First-principles data

- quaternary Heusler VFeCoSi, neutral Co on the Fe site, relative to the pure elements, supercell of 32 atoms: PET-OMat-S (machine-learned potential) E_form 0.08 eV
- rhombohedral ordered Cd0.5Zn0.5Se [R3m], neutral Se vacancy (next to 3 Cd and 1 Zn), +2% equibiaxial strain in (0001) ∥ cubic {111}, supercell size: 28 atoms, pure elemental reservoirs: PET-OMat-S (machine-learned potential) E_form 2.06 eV